Simulation summary

Calculations on the reaction O-[C5H13O2Si]* + Mo(NtBu)2(NMe2)2 → O-Mo(NtBu)2(NMe2)* + [C5H13O2Si]NMe2 (Mo(NtBu)2(NMe2)2 = bis(tert-butylimido)bis(dimethylamido)molybdenum) at a full inhibitor layer of trimethoxy(propyl)silane (bound by Si(nPr)(OMe)3 + H* → SiC5H13O2* + CH4O; 2.8 per nm²), less one molecule per cell, on amorphous SiO2 with 4.1 OH per nm² (1.45 nm² cell, gas at 10 Pa) with transition-state theory on rev-vdW-DF2//r2SCAN+rVV10 (remark: not checked against measurements; an unconfirmed saddle; one patch of a glass that a learned potential made; the separated products may be too high; the slab has a lower form; with estimated vibrations) yield a log10(net TOF / s⁻¹) at 150 °C, without competing reactions of -26.9, a log10(net TOF / s⁻¹) at 250 °C, without competing reactions of -22.9 and a log10(net TOF / s⁻¹) at 350 °C, without competing reactions of -20.2.
Calculations on the reaction [C3H7O]* + MoO2Cl2 → Cl* + [C3H7O]MoO2Cl at a full inhibitor layer of isopropanol (bound by iPrOH + OH* → C3H7O* + H2O; 3.6 per nm²) on amorphous Al2O3 with 7.2 OH per nm² (1.11 nm² cell, gas at 10 Pa) with transition-state theory on rev-vdW-DF2//r2SCAN+rVV10 (remark: not checked against measurements; from a constrained structure, not a true saddle; one patch of a glass that a learned potential made; the constraint may raise the top; the slab has a lower form; the true top may be higher; with estimated vibrations) yield a log10(net TOF / s⁻¹) at 250 °C, without competing reactions of -4.0, a log10(net TOF / s⁻¹) at 400 °C, without competing reactions of -3.4 and a log10(net TOF / s⁻¹) at 550 °C, without competing reactions of -3.0.
With transition-state theory on optB88-vdW//r2SCAN+rVV10, we obtain for the reaction HfCp2Cl2 → Hf(C5H5)Cl2* + C5H5* (HfCp2Cl2 = dichlorobis(cyclopentadienyl)hafnium) on TiN(100) (clean surface) (1.16 nm² supercell, gas pressure 10 Pa) (remark: r2SCAN+rVV10 missed its lab check on sticking probabilities; the path was followed in a higher electronic state) a log10(net TOF / s⁻¹) at 150 °C, without competing reactions of 0.2, a log10(net TOF / s⁻¹) at 250 °C, without competing reactions of 0.6, a log10(net TOF / s⁻¹) at 350 °C, without competing reactions of 0.3 and a log10(net TOF / s⁻¹) at 450 °C, without competing reactions of 0.2.
Calculations on the reaction NH2* + EtSH → SEt* + NH3 (EtSH = ethanethiol) on amorphous Si3N4 with 4.3 NH2 and 4.3 NH per nm² (1.16 nm² cell, gas at 10 Pa) with transition-state theory on r2SCAN+rVV10 (remark: this method missed its lab check on sticking probabilities; its edge-sharing tetrahedra may be unusually reactive; one patch of a glass that a learned potential made; the slab has a lower form) yield a log10(net TOF / s⁻¹) at 150 °C, without competing reactions of -7.3, a log10(net TOF / s⁻¹) at 250 °C, without competing reactions of -6.0, a log10(net TOF / s⁻¹) at 350 °C, without competing reactions of -5.1 and a log10(net TOF / s⁻¹) at 450 °C, without competing reactions of -4.5.
With transition-state theory on rev-vdW-DF2//r2SCAN+rVV10, we obtain for the reaction [C4H9S]* + Hf(OtBu)4 → OtBu* + [C4H9S]Hf(OtBu)3 (Hf(OtBu)4 = tetrakis(tert-butoxo)hafnium) at a full inhibitor layer of butanethiol (bound by BuSH → C4H9S* + ½ H2; 5.7 per nm²), less one molecule per cell, on pristine Ru(0001) (1.57 nm² supercell, gas pressure 10 Pa) (remark: not checked against measurements; a surface atom is drawn up, over an unknown barrier; an inhibitor lifts off the surface, over an unknown barrier; from a constrained structure, not a true saddle; the final products' energy is unknown; with estimated vibrations) a log10(net TOF / s⁻¹) at 150 °C, without competing reactions of -77.7, a log10(net TOF / s⁻¹) at 250 °C, without competing reactions of -63.9 and a log10(net TOF / s⁻¹) at 350 °C, without competing reactions of -54.5.
With transition-state theory on rev-vdW-DF2//r2SCAN+rVV10, we obtain for the reaction HfCp(NMe2)3 → C11H22HfN3* + H* (by C-H scission; HfCp(NMe2)3 = (cyclopentadienyl)tris(dimethylamido)hafnium) at a full inhibitor layer of butylphosphonic acid (bound by BuPO3H2 → PC4H10O3* + ½ H2; 5.4 per nm²) on bare W(110) (1.48 nm² cell, gas at 10 Pa) (remark: not checked against measurements; a surface atom is drawn up, over an unknown barrier; from a constrained structure, not a true saddle; the final products' energy is unknown; with estimated vibrations) a log10(net TOF / s⁻¹) at 150 °C, without competing reactions of -121.2, a log10(net TOF / s⁻¹) at 250 °C, without competing reactions of -99.4 and a log10(net TOF / s⁻¹) at 350 °C, without competing reactions of -84.6.
Calculations on the reaction MeSO3H → O3SMe* + H* (by O-H scission; MeSO3H = methanesulfonic acid) on OH-terminated amorphous HfO2 (6.7 OH nm⁻²) (1.19 nm² supercell, gas pressure 10 Pa) with transition-state theory on HSE06-D3(BJ)//r2SCAN+rVV10 (remark: r2SCAN+rVV10 missed its lab check on sticking probabilities; no saddle was found; one patch of a glass that a learned potential made; the product can fall back, so it assumes a further step that takes 1 s) yield a log10(net TOF / s⁻¹) at 150 °C, without competing reactions of 4.4, a log10(net TOF / s⁻¹) at 250 °C, without competing reactions of 4.4, a log10(net TOF / s⁻¹) at 350 °C, without competing reactions of 3.0 and a log10(net TOF / s⁻¹) at 450 °C, without competing reactions of 0.7.
With transition-state theory on rev-vdW-DF2//r2SCAN+rVV10, we obtain for the reaction MoO2Cl2 → MoO2Cl* + Cl* at a full inhibitor layer of phenol (bound by phenol → C6H5O* + ½ H2; 2.6 per nm²) on pristine Mo(110) (1.54 nm² supercell, gas pressure 10 Pa) (remark: not checked against measurements; from a constrained structure, not a true saddle; the product can fall back, so it assumes a further step that takes 1 s; with estimated vibrations) a log10(net TOF / s⁻¹) at 250 °C, without competing reactions of -13.6, a log10(net TOF / s⁻¹) at 400 °C, without competing reactions of -13.8 and a log10(net TOF / s⁻¹) at 550 °C, without competing reactions of -13.8.